intermetallic Pt₂AgSn₄ (R-3m)
functional: SCAN
electronic DOS in a window of about ±0.2 eV centered on the Fermi energy: 0.330 states/eV per atom

α-CF4 (C2/c), at 4 GPa
functional: r2SCAN+D4
remark: doubtful
orientationally averaged effective hole mass (harmonic average): 7.721 m0

Nb2Ni3Si4 (P-3m1)
functional: DFT-LDA
remark: doubtful: it includes the strain energy of another functional's geometry
ΔHf: -0.33 eV atom⁻¹

ScTiHf2Pd12 (I4/mmm), -1.5% uniaxial strain along [100], other dimensions held
functional: r²SCAN
average distance from each atom to its closest neighbor: 2.745 Å
min. Hf–1NN distance: 2.757 Å
largest Hf–ligand distance in the first coordination shell: 2.806 Å